First-principles data

Compound & Symmetry & Case & measured & Theory & Remark & Result \\
\hline
InMnVBr6 & P312, No. 149 & - & - & LDA+U & - & density of states within about 0.2 eV of the Fermi level 0.417 states/eV per atom; spin polarisation near the Fermi level 93.55 %; largest spin moment on one atom 4.489 μB \\
CaSe3 & Aea2 & - & - & r²SCAN & - & volume 26.3 Å³ per atom \\
Sc3HfZr2Ir6 & C2/m & - & - & PET-MAD-S 1.6 (machine-learned potential) & - & volume 17.3 Å³ per atom \\
VNb6In & Pm-3, No. 200 & - & - & GGA-PBEsol & - & volume 17.5 Å³ per atom \\
Be2Pb2PAs3 & C2, No. 5 & - & - & N12 & - & volume 22.1 Å³ per atom \\
Ba4Li3AgAs4 & Imm2, No. 44 & - & - & TASK & doubtful & mean electron effective mass 0.37 electron masses \\
BaPdO3 & P6_3mc, No. 186 & - & - & GGA-PBEsol & - & elastic constant C33 199.2 GPa; elastic constant C44 11.84 GPa; Poisson's ratio (Hill average) 0.321; longitudinal speed of sound in a polycrystal 4.039 km/s; transverse speed of sound in a polycrystal 2.072 km/s; elastic Debye temperature 281.4 K \\
Sc3GaAlN5 & I4mm, No. 107 & - & - & GGA-PBEsol & - & volume 10.4 Å³ per atom \\
Pb2Hg4Se3S3 & P1 & +1% biaxial strain in the (001) plane & - & r²SCAN & - & lowest optical phonon at the zone centre (negative if imaginary) 15.09 cm⁻¹; mean electronic relative permittivity 8.387; long-wavelength refractive index (mean over directions) 2.896 \\
Mg2CdZn2Te5 & I-4m2, No. 119 & - & - & r²SCAN & without LO-TO splitting & highest zone-center phonon frequency 296 cm⁻¹ \\
CuZnVO4 & Cmcm & - & - & HSE & - & calculated band gap 2.63 eV \\
TaCuSn & P63/mmc & - & - & MS2 & - & density of states within about 0.2 eV of the Fermi level 0.822 states/eV per atom \\
Si5C2Ge3 & R3m, No. 160 & at 2 GPa & - & GFN1-xTB (tight binding) & - & volume 17.6 Å³ per atom \\
SrAu2In & R-3m, No. 166 & - & - & GGA-PBEsol & - & elastic constant C13 33.22 GPa; elastic constant C33 46.50 GPa; elastic constant C44 21.49 GPa; Drude plasma energy (mean over directions) 6.407 eV; Drude plasma energy (in the basal plane) 7.202 eV; Drude plasma energy (along c) 4.402 eV \\
W2P & I4/mcm, No. 140 & on the lattice of W2B & - & HSE12s & - & lowest optical phonon at the zone centre (negative if imaginary) 154.2 cm⁻¹ \\
Mg3P2 & P-3m1, No. 164 & - & Mg3P2 (Ia-3): band gap 1.6 eV (approximate value) & r²SCAN & - & calculated band gap 1.63 eV \\
Hf4ZrS5Se5 & P3m1, No. 156 & - & - & HSE06+D3(BJ) & - & calculated smallest direct gap 1.650 eV; hole mass (harmonic mean over directions) 0.277 m_e \\
CuAu-I GaAlAs2 & - & at 2 GPa & Al0.5Ga0.5As (alloy, F-43m) at ambient pressure: thermal conductivity 11 W/(m K) (alloy) & GGA-PBEsol & doubtful: two programs disagree under PBEsol & lattice thermal conductivity along the c axis at 300 K 36.91 W/(m K) \\
CsKH2 & R3m, No. 160 & on the lattice of RbKH2 & - & r²SCAN & - & lowest optical phonon at the zone centre (negative if imaginary) 67.32 cm⁻¹; mean electronic relative permittivity 2.932; long-wavelength refractive index (mean over directions) 1.712; birefringence (extraordinary less ordinary index) 0.023 \\
Bi2Ir & Fm-3m, No. 225 & - & - & optB88-vdW & - & lowest optical phonon at the zone centre (negative if imaginary) 104.9 cm⁻¹ \\
Au3In4 & R-3m, No. 166 & - & - & HISS & - & density of states within about 0.2 eV of the Fermi level 0.296 states/eV per atom \\
Cu2HfAs2 & P-3m1 & - & - & r2SCAN-L & - & formation energy -0.43 eV per atom \\
RbHgBiCl6 & P312, No. 149 & - & - & MS-PBEl & - & volume 36.7 Å³ per atom \\
InSiO3 & P-31m, No. 162 & - & - & r2SCAN+D3(BJ)-ATM & - & static dielectric constant 7.5 \\